At the DFT-LDA level, AuCuAlInTe4 in C2 (remark: doubtful: it includes the strain energy of another functional's geometry) shows an energy of mixing from AuCuIn2Te4 and AuCuAl2Te4 in the I-4 structure of 5.930 meV/atom. At the r²SCAN+SOC level, a Zr-for-Nb substitution (Zr(Nb)) in NbSi2 (niobium disilicide) in P3_112 (1 in every 9 substituted) (remark: doubtful: it includes the strain energy of another functional's geometry) shows a substitution energy of 0.13 eV. According to HSE, a Cu-for-Ti substitution (Cu(Ti)) in tetragonal strontium titanium trioxide (1 in every 8 substituted) (remark: doubtful: it includes the strain energy of another functional's geometry) has a substitution energy of 11.62 eV. According to GGA-PBEsol, IrIn3 (110) in Pnma (11.1 Å thick film) has a work function of 4.27 eV. At the r²SCAN level, a neutral In vacancy in CsK2InCl6 in R3 (40-atom cell) shows a net spin moment of the cell of 3 μB and a largest spin moment on one atom of 0.456 μB. According to MACE-MPA-0 (machine-learned potential), Ba2AgSi (11-20) in R3m (6.8 Å thick film) has a surface energy of 0.49 J/m². At the r²SCAN level, a neutral Ti vacancy (V(Ti)) in Mg2HfTiN4 in P2/m (32-atom simulation cell, with respect to the elemental phases) shows a formation energy of 10.95 eV. At the GGA-PBEsol level, an As-for-P substitution (As(P)) (4-fold site) in LaRh2P2 in Fmmm (1 in every 12 substituted) shows a density of states within about 0.4 eV of the Fermi level of 0.405 states/eV per atom. At the SG4 level, a neutral N vacancy (V(N)) (site 6 of 7) in Ga2Al6N7P in P3m1 (periodic cell with 48 atoms) shows a density of states within about 0.4 eV of the Fermi level of 0.119 states/eV per atom. According to HSEsol, YZrB4 in P6/mmm has a density of states within about 0.2 eV of the Fermi level of 0.190 states/eV per atom. According to DFT-LDA, BaRh3Ge2 in P6/mmm has a volume of 17.5 Å³ per atom. At the optB88-vdW level, VMoC (11-20) in P3m1 (7.4 Å thick film) shows a work function of 3.84 eV.